Calculated properties

interstitial Sb in amorphous AlN, q = +2, average of the lowest-energy sites of the cells by r2SCAN (remark: this method missed its lab check; a learned potential made the glass) => distance from Sb to its nearest neighbor 2.04 Å
Si [Fd-3m], Sb substituting for Si at the vacancy-type Frank partial dislocation, Burgers vector 1/3⟨111⟩, line along ⟨110⟩, fault plane (111), core structure: 5/7 ring, with every atom fourfold, one defect per 15.4 Å of line by r2SCAN => Sb nearest-neighbour distance at the dislocation core (q = +1) 2.60 Å, Loewdin partial charge of the antimony atom at the dislocation core, for overall defect charge +1 0.28 e, distance from the dislocation core center to the most stable site, q = +1 3.7 Å, ΔV/V (Voronoi) of its most favorable site in the clean core (q = +1) 9.8 %
an extra Sb atom in phosphosilicate glass with one P to eight Si, charge +2, mean over cells' lowest sites by r2SCAN (remark: this method missed its lab check; the glass is a bond-switching model) => distance from Sb to its nearest neighbor 2.04 Å